First-principles data

We ran LAK ΔSCF on r2SCAN geometries on an In atom (with a share of the trapped electrons; neighbours O at 2.14, 2.17, 2.21 and 2.37 Å; nearest metal Ga at 2.63 Å; 2.1 Å from the defect) at an O vacancy holding one H (charge -1; as H on metal; the missing O was bonded to 2 In, 1 Ga and 1 Zn; nearest metals Ga at 1.6 Å, In at 2.1 Å, In at 2.2 Å, Zn at 2.9 Å and Zn at 3.0 Å) in amorphous mixed oxide of indium, gallium and zinc in the atomic proportions 3:2:1 (remark: not checked against measurements; a learned potential made the glass; it may ionize in a larger cell; metals trap two of the electrons, and in HSE06 such forms are almost never as stable as charge +1; without the cell's charged background, about 0.2 eV higher per unit of positive charge) and found that its In 3d core-level binding energy shift relative to the In average in the defect-free film is -0.64 eV.
We ran HSE06 ΔSCF on r2SCAN geometries on In on Ga's site next to a vacancy of N in wurtzite GaN in P63mc (charge +3, atom: In with 3 N at 2.05 to 2.07 Å, part of the defect) (remark: such values missed their lab check, which had only other elements) and found that its ΔEB(In 3d) relative to In_Ga (q = 0) is 2.12 eV.
When an In atom (with a share of the trapped electrons; neighbours O at 2.04, 2.10, 2.29 and 2.36 Å; nearest metal In at 2.66 Å; 2.27 Å from the defect) at an O vacancy (charge 0; the missing O was bonded to 3 In; nearest metals In at 1.5 Å, In at 2.3 Å, In at 2.8 Å, In at 3.8 Å and In at 3.9 Å) in amorphous In-Ga-Zn oxide (In:Ga:Zn = 4:1:1) is calculated with LAK ΔSCF on r2SCAN geometries (remark: not checked against measurements; a learned potential made the glass; includes a lasting rearrangement of the glass), the In 3d core-level binding energy shift relative to the In average in the defect-free film is 0.07 eV.
When an In atom (neighbours O at 2.15, 2.17, 2.21, 2.25 and 2.30 Å; H at 1.88 Å; nearest metal In at 3.07 Å; 1.88 Å from the defect) at an O vacancy holding one H (charge +1; as H on metal; the missing O was bonded to 3 In; nearest metals In at 1.9 Å, In at 2.0 Å, In at 2.1 Å, Zn at 3.5 Å and In at 3.5 Å) in amorphous oxide of In and Zn in the atomic ratio 5:1 is calculated with r2SCAN ΔSCF (remark: not checked against measurements; a learned potential made the glass; without the cell's charged background, about 0.2 eV higher per unit of positive charge), the In 3d core-level binding energy shift relative to the In average in the defect-free film is 0.18 eV.